low-cristobalite SiO2(101) with 4.9 single silanol groups per square nanometre, reaction O-WF5* + BH3 → O-WHF4* + BH2F (ligand swap with a co-reactant; following O-H* + WF6 → O-WF5* + HF; the grafted W is bonded to one O of the surface), periodic surface cell, 1.63 nm² by r2SCAN+rVV10 (remark: not checked against measurements) -> precursor-state adsorption energy before reaction (negative = bound) -0.92 eV, reaction energy ΔE, separated reactants → separated products 0.22 eV, overall reaction energy at the best site found, separated reactants to separated products 0.11 eV, pre-desorption reaction energy, from separated reactants to adsorbed products -0.41 eV, ΔE_des of the gaseous product 0.63 eV
H/Ge(001)-(2×1), reaction CH3(g) + H* → CH4(g) (abstraction by a radical) at a surface Ge atom, periodic surface cell, 2.56 nm² by rev-vdW-DF2//r2SCAN+rVV10 (remark: not checked against measurements) -> precursor-state adsorption energy before reaction (negative = bound) -0.13 eV, reaction energy ΔE, separated reactants → separated products -1.73 eV, pre-desorption reaction energy, from separated reactants to adsorbed products -1.84 eV, ΔE_des of the gaseous product 0.12 eV